Simulation summary

## MoCl5 adsorbed on α-cristobalite SiO2(101) with 4.9 F per nm², coverage 0.61 per nm², intact
r²SCAN+rVV10 results
length of the shortest adsorbate-to-surface Mo-F bond: 2.74 angstrom
largest-magnitude change in Mo-Cl bond length on adsorption (signed): 0.051 angstrom